Calculated properties

Crystal & Space group & System & Functional & Remark & Result \\
\hline
RbBa2PCl2 & P-6m2 & (11-20) surface, 6.7 Å film & PBE0@PBE & - & ionization potential 3.17 eV \\
B20 NiSi & P213 & (001) surface, 4.5 Å film & PBE & - & electronic DOS in a window of about ±0.2 eV centered on the Fermi energy 0.398 states/eV per atom \\
PbS2Zn & Cm, No. 8 & (010) slab, 5.7 Å film & RPBE & doubtful: the cells may differ in a second way, such as a distortion that only some of them made, so their differences needn't come from the stated change & ionization potential 4.99 eV \\
vacancy-ordered double perovskite cesium hexabromostannate & - & (111) slab, 12.5 Å film & PBEsol & - & theoretical smallest valence-to-conduction band gap at the same k-point 1.526 eV \\
AlGa2N3 & P3m1, No. 156 & Si_{Ga} defect (site 2 of 2), 1 in 8 & PBE & - & substitution energy 0.31 eV \\
Al2AsP & P3m1, No. 156 & neutral v_{As} defect, under +1.2% of biaxial strain in the (0001) plane, 36-atom cell & PBE & doubtful: the moment doesn't fit the electron count, so bands are partly filled on this k-mesh & theoretical largest gap near EF 0.950 eV; theoretical E_gap (HOMO-LUMO) 0.000 eV \\
GeSn & P-3m1, No. 164 & (10-10) slab, 11.1 Å film, hydrogen-capped & PBE & doubtful: it includes the strain energy of another functional's geometry & surface formation energy with respect to the bulk and H2 molecules 0.226 J m-2 \\
Al5Ni2 & R-3m, No. 166 & - & PET-OMat-S (machine-learned potential) & - & bulk elastic modulus 110 GPa \\
Al5W & P6_322, No. 182 & (10-10) slab, 12.8 Å film & PBE & - & specific surface energy 2.02 J m-2 \\
GeO8Si2Sn & Cmm2, No. 35 & neutral Sn_{Si} defect (site 1 of 2), 24-atom cell, from the pure elements & r2SCAN & doubtful: it includes the strain energy of another functional's geometry & E_f 4.03 eV \\
Al2B4N5P & C222, No. 21 & neutral Li_{i} defect, 24-atom cell, from the pure elements & PBEsol+D3 & doubtful: it includes the strain energy of another functional's geometry & E_f 3.08 eV \\
MoPt2 & - & (001) film, about 12 Å thick & PBEsol & - & electronic DOS in a window of about ±0.2 eV centered on the Fermi energy 0.848 states/eV per atom \\
Ge5Sn & P3m1, No. 156 & - & PBE & - & electronic DOS in a window of about ±0.2 eV centered on the Fermi energy 0.063 states/eV per atom \\
Ba2O6TiZr & Fm-3m, No. 225 & neutral O_{i} defect, 30-atom cell, from the pure elements & SevenNet-l3i5 (machine-learned potential) & - & E_f 1.57 eV \\
CdCl2-type cobalt chloride & - & sheet, 2 layers & WC & - & magnetization M 1.00 Bohr magnetons per atom \\
6H-cadmium iodide & P3m1, No. 156 & Se_{I} defect (site 3 of 6), 16.7% Se & vdW-DF-cx & - & total magnetic moment per cell 1 Bohr magnetons; maximum atom-resolved spin moment 0.567 Bohr magnetons \\